Calculated properties

Formula	Space group	Case	Method	Remark	Result
polar o-HfO2 co-doped on the cation sublattice with Y (3.12%) and Ta (3.12%)	-	σ = 0, single SQS configuration, Hf30YTaO64	r2SCAN+rVV10	not checked against measurements	BH 225 GPa; Hill average of the shear modulus, μH 119 GPa
amorphous InGaZnO4 (cooled at 270 K/ps)	-	O atom (bonded to 2 In, 1 Ga and 1 Zn; to 1 In, 1 Ga and 1 Zn without the defect; 3.91 Å from the defect) at interstitial H (charge -1; as a hydroxyl; nearest metals Ga at 2.3 Å, Ga at 2.3 Å, Zn at 2.4 Å, Zn at 2.5 Å and In at 3.2 Å)	r²SCAN	such values missed their lab check; a learned potential made the glass; metals trap two of the electrons, and in HSE06 such forms are almost never as stable as charge +1; includes a lasting rearrangement of the glass	C_Q (e²qQ/h) of ¹⁷O 2.84 MHz; η (EFG) 0.84
wurtzite Al0.75Sc0.25N with La on 8.33% of the cation sites	-	(0001) film at +2% biaxial strain, one quasi-random Al32Sc12La4N48 cell	r2SCAN+rVV10	not checked against measurements	basal-plane static dielectric constant at fixed strain 11.12; ε33^S (static) 16.00
Na3Hg2	P4_2/mnm	relaxed using the r2SCAN functional	r2SCAN + Boltzmann transport with a constant relaxation time	this method missed its lab check on Hall coefficients for a constant mean free path; so anisotropic that a polycrystal's value can lie far from the mean	ordinary RH at 295 K (H ∥ a, low-field limit, negative if electron-like) 0.155 ×10⁻¹⁰ m³/C; 295 K low-field ordinary Hall coefficient (B along c, electrons negative, holes positive) -12.4 ×10⁻¹⁰ m³/C; ordinary ⟨RH⟩ (295 K, B → 0, orientation average) -4.04 ×10⁻¹⁰ m³/C
amorphous indium-zinc oxide (5:1 In:Zn)	-	In atom (bonded to 4 O; to 5 O without the defect; 2.68 Å from the defect) at an O vacancy (charge 0; the missing O was bonded to 4 In; nearest metals In at 2.1 Å, In at 2.2 Å, In at 2.6 Å, In at 2.7 Å and Zn at 3.3 Å)	r²SCAN	not checked against measurements; a learned potential made the glass; the structure isn't a minimum in HSE06; with the core hole its sign may differ	initial-state contribution to the In 1s binding energy shift from the average over In atoms in the defect-free film 0.54 eV; In 1s binding energy shift without final-state effects, relative to the same atom in the absence of the defect 0.14 eV
Co-for-Zn substitution at the (21-30) 180° domain wall of wurtzite-structure ZnO	-	an IDB* broken by a kink at every 2.5 cells, which steps forward by shifting these kinks along, carrying one defect of charge 0 on every 89 Å² of wall	r2SCAN+rVV10	not checked against measurements	binding energy of the defect to the domain wall, positive for attraction 0.010 eV; magnitude of the defect energy difference between the two domains 0.000 eV
monoclinic HfO2	P21/c	La on Hf's site next to interstitial H, charge +1, spin 1/2, about C1 symmetry, nucleus: La with 7 O at 2.28 to 2.45 Å and 1 H at 2.85 Å, part of the defect, 2.34 Å from the atom with the most spin	DD-PBE0 on HSE06 geometries	-	Voronoi atomic spin population ρ 0.025 electrons
IrF2⁺ + OH dissociation channel of isolated IrF2(OH)⁺	-	-	ωB97M-V//ωB97X-D3(BJ)	not checked against measurements	fragmentation energy at 0 K 3.25 eV